Q: What does HSE give for interstitial-type N defect near the boundary of a SiO2 layer on Si3N4 (1.1 Å into the amorphous SiO2 from interface 2, bonded to 1 N + 1 Si at charge +1, bonded to 3 Si at charge -3) (remark: one site in one model; a metastable level; its depth differs with its charge; this method missed its lab check; includes rebonding)?
A: The vertical level above valence band of amorphous Si3N4 (charge +1 to 0) is 2.46 eV, the relaxation energy after the vertical transition (charge +1 to 0) is 1.68 eV and the mass-weighted displacement ΔQ between the charge states (+1/0) is 18.7 amu^½ Å.